{"compound": "Si: the Si(001) surface with 1 Br, 1 P and 1 Si added, structure 67123c", "method": "r2SCAN", "energy from the start [eV]": -1.48}